Calculated properties

formula & system & theory & remark & result \\
\hline
gas-phase reaction Zr(SiH3)4 → Zr(SiH3)3 + SiH3 & - & ωB97M-V//PBE0-D3(BJ) & not checked against measurements & ΔH$_{diss}$(298 K) of the bond 221.5 kJ mol⁻¹; Gibbs free energy of reaction at 298 K and 1 bar 178 kJ mol⁻¹; Gibbs free energy of reaction at 500 K and 1 bar 146 kJ mol⁻¹; Gibbs free energy of reaction at 700 K and 1 bar 115 kJ mol⁻¹ \\
gas-phase reaction Sc(acac)3 → Sc(acac)2 + acac & acac: acetylacetonato & r²SCAN-D4//PBE0-D3(BJ) & not checked against measurements; the functionals disagree widely & ΔH$_{diss}$(298 K) of the bond 422.4 kJ mol⁻¹ \\
the gas-phase reaction Cu(NMe2) → Cu + NMe2 & - & ωB97M-V//PBE0-D3(BJ) & not checked against measurements & ΔH$_{diss}$(298 K) of the bond 185.1 kJ mol⁻¹; Gibbs free energy of reaction at 298 K and 1 bar 146 kJ mol⁻¹; Gibbs free energy of reaction at 500 K and 1 bar 120 kJ mol⁻¹; Gibbs free energy of reaction at 700 K and 1 bar 95 kJ mol⁻¹ \\
gas-phase reaction BiH2(SiMe3) → BiH2 + SiMe3 & - & PBE0-D3(BJ) & not checked against measurements & ΔH$_{diss}$(298 K) of the bond 225.9 kJ mol⁻¹; entropy of reaction at 298 K and 1 bar 155 J/(mol K) \\